Compound, Symmetry, Case, Method, Remark, Result
ZrO2, P42/nmc, Na on Zr's site, HSE06, this charge state isn't settled, "shortest Na–O bond length, q = -3 2.27 Å; Δr(Na) from the lattice site, q = -3 0.01 Å"
baddeleyite-type HfO2, -, Na-for-Hf substitution (Na_Hf), HSE06, -, "shortest Na–O bond length, q = +1 2.04 Å; Δr(Na) from the lattice site, q = +1 0.68 Å; shortest Na–O bond length, q = 0 2.14 Å; Δr(Na) from the lattice site, q = 0 0.27 Å; shortest Na–O bond length, q = -1 2.17 Å; Δr(Na) from the lattice site, q = -1 0.20 Å"
Pb2ZrTiO6, R3m, Na on Zr's site, HSE06, this charge state isn't settled, "shortest Na–O bond length, q = +2 2.17 Å; Δr(Na) from the lattice site, q = +2 0.17 Å; shortest Na–O bond length, q = +1 2.21 Å; Δr(Na) from the lattice site, q = +1 0.11 Å; shortest Na–O bond length, q = 0 2.13 Å; Δr(Na) from the lattice site, q = 0 0.23 Å"
LiNbO3-type LiO3Ta, -, Na-for-Li substitution (Na_Li), DD-RSH-CAM, this charge state isn't settled, "shortest Na–O bond length, q = +4 2.12 Å; Δr(Na) from the lattice site, q = +4 1.12 Å; shortest Na–O bond length, q = +3 2.12 Å; Δr(Na) from the lattice site, q = +3 0.88 Å; shortest Na–O bond length, q = 0 2.17 Å; Δr(Na) from the lattice site, q = 0 0.12 Å"
YAG (Y3Al5O12), Ia-3d, Na on Y's site, r2SCAN, -, "shortest Na–O bond length, q = -1 2.34 Å; Δr(Na) from the lattice site, q = -1 0.10 Å"